GFN1-xTB (tight binding) predicts that GeSi2 in Imma, no. 74 has a volume of 22.7 Å³/atom.
PBEsol predicts that Sc4GaAl3N8 in Pm, no. 6 (-1% uniaxial strain along [100]) has a volume of 9.9 Å³/atom.
PBE gives Ti8Co7Al15 in Imm2, no. 44 a lattice constant a of 8.402 Å, a lattice constant b of 8.437 Å and a lattice constant c of 11.91 Å.
PBE predicts that PbCaCu2Se4 in P4/mmm, no. 123 (remark: without LO-TO splitting) has a top optical phonon of 208 cm-1.
PBE predicts that ordered Ga0.5In0.5Sb in P3m1, no. 156 (remark: doubtful) has a density of states within about 0.2 eV of the Fermi level of 0.022 states/eV per atom.
PBEsol gives Sc2Y2AlN5 in R3m, no. 160 (remark: doubtful: the gap is so narrow that the bands may be crossed or inverted) a calculated band gap of 0.04 eV.
PBE gives In4Ga4P5As3 in Cm, no. 8 (+1.6% uniaxial strain along [010]) a volume of 24.8 Å³/atom.
PET-OMAD-S (machine-learned potential) predicts that ordered Sn0.25Si0.75 in P3m1, no. 156 (+4.5% shear strain between [11-20] and [0001]) has an energy relative to the unstrained cell of 4.174 meV/atom and a shear stress of 1.215 GPa.